Cu3 S3 V1 (Cmm2, No. 35); r²SCAN+rVV10 (remark: the magnetic order is undecided); maximum local magnetic moment 1.72 Bohr magnetons; magnetic polarization J 0.03 T; magnitude of the spin polarization at the Fermi level 36 %
Ga6 Mn2 P1 (I4/mcm, No. 140), non-spin-polarized; r2SCAN meta-GGA; calculated density 6.36 g/cc; atomisation energy per atom 2.89 eV/atom; D(E_F) 0.451 per eV per atom
Na2 O7 Se2 (Pnma, No. 62); HSE06 hybrid DFT; calculated E_g (direct) 5.43 eV; calculated density 2.77 g/cc; energy relative to the most stable decomposition products -6 meV per atom
Ge2 O6 Ta1 (P21/c, No. 14); r2SCAN meta-GGA; heat of formation -2.12 eV/atom